Calculations on F on O's site next to Hf on La's site in hexagonal La2O3 in P-3m1 (in its lowest form at each charge) with HSE06 (remark: not checked against measurements) yield a relaxation volume (charge +1, Fermi level at the valence band top) of -1.2 Å³ and a relaxation volume (charge +1, Fermi level at the conduction band bottom) of -0.4 Å³. With HSE06, we obtain for threefold-coordinated Si atom bonded to two Si and one O, close to the HfO$_2$/Si(001) interface (0.4 Å into the Si from interface 1, the upper (001) face of Si against HfO2, total charge 0, reaction: Si-H + H′2 → Si-H′ + HH′) (remark: one path at one site in one model; the products have a lower arrangement; this method missed its lab check) an energy of the final state relative to the neutral passivated site alone and H2 in the gas of 0.40 eV. With r²SCAN+rVV10, we obtain for the reaction SnCl3* → SnCl2* + Cl* (decomposition of an adsorbed fragment; the group's Cl moves to a surface Si atom that is three or more bonds from its site, and its Sn atom bonds to a surface Si atom that is three or more bonds from its site) at the two atoms of one dimer (Si-SnCl3 and Si-Cl) on otherwise bare Si(001)-(2×1) (2.36 nm² simulation cell) (remark: this method missed its lab check on barriers; a higher saddle may lie on the way; may be too high, as neighbouring dimers tilt alike at a saddle; the saddle covers only a later part of the step; the saddle covers only part of the step; the surface rearranged as it relaxed) a reverse barrier of 0.01 eV. Calculations on the elementary step (CH3)2NNH2* → N(CH3)2* + NH2* over Rh(111) in the presence of 7.9 preadsorbed NH species per nm² (1.01 nm² cell) with r²SCAN+rVV10//rev-vdW-DF2 (remark: the same calculation in rev-vdW-DF2 missed its lab check on clean surfaces' barriers; the layer rearranges into a higher form than its reference, and a lower one may exist; the slab's lower magnetic state isn't used) yield an activation barrier from the adsorbed reactant of 1.15 eV and an energy of the transition state relative to the gas-phase reactant of 0.40 eV. With HSE06 on r²SCAN geometries, we obtain for an O atom (bonded to 1 In, 1 Ga and 1 Zn; 3.66 Å from the defect) at interstitial H (charge -1; as a hydroxyl; nearest metals In at 2.6 Å, In at 2.7 Å, In at 2.8 Å, Zn at 3.2 Å and In at 3.2 Å) in amorphous In-Ga-Zn-O (In:Ga:Zn = 4:1:1) (remark: such values missed their lab check; a learned potential made the glass; it may ionize in a larger cell; metals trap two of the electrons, and in HSE06 such forms are almost never as stable as charge +1) a quadrupole coupling C_Q of ¹⁷O of 5.87 MHz. Calculations on a freestanding Hf$_{0.5}$Zr$_{0.5}$O$_2$ membrane with (111) faces and 6 cation layers, derived from the polar oIII polymorph (Pca2_1) (polar axis c, Hf and Zr in alternate planes, with 1 × (OH⁻ added on the positive face and H⁺ added on the negative face), doped with 2 La for Hf and 1 O vacancy per 45 Å² cell, dopants in the outermost cation layer at the polarization's positive face) with PBEsol on r²SCAN+rVV10 geometries (remark: not checked against measurements) yield a solution energy (taking up hexagonal La2O3 and giving off monoclinic HfO2) of -1.045 eV per La. With r²SCAN on HSE06 geometries, we obtain for B on C's site next to Ge on Si's site in 4H-SiC in P63mc (4H polytype, charge +1, spin 1, on the hexagonal site of Si and the quasi-cubic site of C, about C1 symmetry, nucleus: Si with 3 C at 1.87 to 1.88 Å and 1 B at 2.00 Å, 2.0 Å from the atom with the most spin) (remark: the ground state is unsure; the isotropic part lacks core polarization) an isotropic ²⁹Si hyperfine coupling a of 1.26 MHz and an axial ²⁹Si hyperfine coupling b (A∥ = a + 2b) of -6.60 MHz. With r²SCAN, we obtain for the Mn-Mn pair (Mn on Cu's site) in Cu in Fm-3m (108-site supercell, 3.55 Å apart, on lattice sites 3.57 Å apart, sharing 4 host neighbours, parallel moments) (remark: not checked against measurements) an energy of another magnetic state above this one (with antiparallel moments) of 0.036 eV.